First-principles data

Formula  System  Functional  Remark  Result
OH-terminated amorphous SiO2 (4.1 OH nm⁻²)  Si atom (in a molecule with no bond to the surface; bonded to O and 3 C) of intact adsorbed SiMe3(OMe), coverage 0.69 per nm²  r2SCAN+rVV10  one small patch, and a learned potential made the glass; the surface is metastable, as it has a lower form  internuclear distance of the silicon-oxygen bond 1.69 Å; internuclear distance of the silicon-carbon bond 1.86 Å; z − z(top heavy atom of the adsorbate-free surface) 0.1 Å
Si(100)-(2×1), with one OH and one H on each dimer, and every OH on the same side of the row  surface Si atom (bonded to O and 2 Si, and to F of the adsorbate; 1.5 Å below the adsorbate-free surface's top heavy atom) beside reacted XeF2 (split into Xe (with no bond to the surface) and 2 × F (on Si)), coverage 0.85 per nm²  r2SCAN+rVV10  other products may be lower  internuclear distance of the silicon-oxygen bond 1.64 Å; minimum Si–Si bond length 2.34 Å; longest Si-Si bond distance 2.35 Å; Si(surface)-F(adsorbate) bond distance 1.61 Å